DFT results

Task: estimate the r²SCAN result for hexagonal Y2Rh12Ge7 [P-6].
Answer: volume per atom 15.6 Å^3/atom

Task: estimate the r2SCAN+rVV10 result for MnFeSe4 [P2/m].
Answer: volume per atom 20.1 Å^3/atom

Q: What does r²SCAN give for cubic Y2Ir6B [Fm-3m]?
A: The volume per atom is 15.3 Å^3/atom.

Task: estimate the r2SCAN+U result for tetragonal CuRh2O6 [P42/mnm].
Answer: volume per atom 10.2 Å^3/atom